Simulation summary

| formula | symmetry | system | theory | remark | result |
|---|---|---|---|---|---|
| orthorhombic silicon monosulfide | Cmc2_1, orthorhombic | uniaxial [100] strain of +2.25% | LDA | - | average volume per atom 21 Å³ per atom |
| orthorhombic Rh2Pd7 | Fmmm, orthorhombic | - | AM05 | - | near-Fermi-level density of states (DOS, window half-width ≈ 0.2 eV) 1.968 states/eV per atom; spin polarization near the Fermi level -7.39 %; maximum local spin moment 0.588 μB |
| orthorhombic Fe4PtNi | Cmmm, orthorhombic | - | r2SCAN | - | near-Fermi-level density of states (DOS, window half-width ≈ 0.2 eV) 0.752 states/eV per atom; spin polarization near the Fermi level -62.50 %; maximum local spin moment 2.914 μB |
| rhombohedral MnAl2TiO6 | R3, rhombohedral | (0001) plane strained biaxially by +1% | HSE06+BSE | not the ground state | binding energy of the first direct exciton 0.684 eV; E_opt (first bright exciton) 2.747 eV; refractive index at 589 nm including excitonic effects 2.246 |
| rhombohedral In2Ga2BAs5 | R3m, rhombohedral | - | r2SCAN | - | average volume per atom 23 Å³ per atom |
| Tb3ZrAs4 | Cmmm | - | HSE06 | - | calculated energy gap 0.0 eV |
| rhombohedral Ga4NPSb2 | R3m, rhombohedral | - | PET-MAD-S 1.6 (machine-learned potential) | - | average volume per atom 22 Å³ per atom |
| tetragonal RaAgSH | P4/nmm, tetragonal | - | PBEsol | - | lowest optical phonon frequency at Γ (imaginary shown as negative) 50.04 1/cm; average ε∞ 6.478; long-wavelength refractive index n∞ averaged over polarisation directions 2.545 |
| tetragonal NbCo4Ti5 | P4/mmm, tetragonal | - | PET-OMat-S (machine-learned potential) | without LO-TO splitting | highest phonon wavenumber at q = 0 (without LO–TO splitting) 310 1/cm |
| orthorhombic Ti2Sn3 | Fdd2, orthorhombic | - | PET-OMat-S (machine-learned potential) | - | GH 34.10 GPa; VRH-averaged elastic modulus E 88.94 GPa; Voigt-Reuss-Hill Poisson ratio ν_VRH 0.304; longitudinal acoustic velocity (polycrystalline average) 4.198 km/s; polycrystalline transverse sound velocity 2.228 km/s; elastic-constant Debye temperature TD 265.2 K |
| triclinic C11H17NO3 | P1, triclinic | - | MS-PBEl | - | calculated energy gap 4.7 eV |
| monoclinic As2SO2 | C2, monoclinic | (001) plane strained biaxially by +1.5% | rev-vdW-DF2 | - | harmonic mean of the directional hole effective masses 0.970 m₀; strain energy Es 1.613 meV/atom; average in-plane stress (tensile positive) 1.026 GPa |